Simulation summary

| formula | space group | case | theory | remark | result |
|---|---|---|---|---|---|
| AlTe (aluminum monotelluride) | P-3m1 | - | r²SCAN+rVV10 | - | exfoliation energy per unit area 13.5 meV/Å²; E_exfol/atom 49 meV atom⁻¹; exfoliation energy relative to a lower-energy bulk stacking 14.1 meV/Å² |
| Pr2AlGe6 | C2/m | (11-1) surface, ending in 3 Ge over 2 Pr and, on the other side, ending in 2 Ge over Al | r²SCAN | - | surface energy γ̄ (mean of top and bottom surfaces) 0.85 J/m²; isotropic part of the mean tensile surface stress 1.3 N/m |
| Mg2CoIr5B2 | P4/mbm | (110) surface plane, terminated by half a plane of Co, with MgIr2 beneath | r²SCAN | - | outward shift δz of outer Co atoms with respect to mid-slab -0.13 Å |
| hexagonal lanthanum oxide | - | Zr_La-Si_La associate | HSE | the host may rearrange around Si_La–Zr_La(+3) | pair binding energy for (Si_La-Zr_La)⁺³ formed from Si_La⁺¹ + Zr_La⁺¹ + h⁺ (energy cost of separating the pair) 0.47 eV |
| Mg3Sn | P63/mmc | (10-10) surface plane, MgSn-terminated, with 2 Mg beneath | r²SCAN | - | isotropic surface stress f (tensile positive) 1.2 N/m |
| wurtzite aluminum nitride | - | N_i-O_N associate | HSE | O_N–N_i(-2) has rearranged away from the named sites | pair binding energy for (O_N-N_i)⁻² formed from O_N⁺¹ + N_i⁻³ (energy cost of separating the pair) 4.62 eV |
| Ba2LuIrO6 | Fm-3m | (111) surface, ending in Lu over BaO3 | r²SCAN | - | WF 2.47 eV |
| Ca2ZrO4 | Pbam | F_O, site 4h at 0.14 0.81 0.5 | r²SCAN with HSE06 band edges | further charges may be stable | E(0/+1) - E_VBM 4.83 eV; E_CBM - E(0/+1) 0.63 eV |
| Cu2MnSn | Fm-3m | (111) surface, ending in Sn over Cu and, on the other side, ending in Cu over Mn | r²SCAN | - | surface energy γ̄ (mean of top and bottom surfaces) 1.16 J/m²; isotropic part of the mean tensile surface stress 3.2 N/m |
| cubic yttrium oxide | - | Va_Y-Si_Y associate | HSE | the host may rearrange around Si_Y–v_Y(0) | metastable E(−1/0) - E_VBM 1.92 eV; metastable E_CBM - E(−1/0) 3.74 eV |
| ordered Cd0.5Zn0.5Se | R3m | hole self-trapping | r²SCAN+rVV10 | no self-trapped carrier was found | self-trapping energy EST 0.00 eV |
| SrCa4P8 | C2/m | self-trapped hole | r²SCAN | no self-trapped carrier was found | self-trapping energy EST 0.00 eV |